Computed values

When B2 YAu is calculated with DFT-PBE, the DOS within ~0.2 eV of EF is 0.603 states/eV per atom, the Fermi velocity averaged over the Fermi surface is 6.001 10⁵ m/s, the shear modulus (VRH average) is 32.61 GPa, the Young's modulus (Voigt–Reuss–Hill average) is 86.78 GPa, the C11 is 127.0 GPa and the C12 is 64.44 GPa.

When 1T-PtSe2 in P-3m1 (at 1.5 GPa) is calculated with PBE+D3(BJ), the DOS within ~0.2 eV of EF is 0.249 states/eV per atom.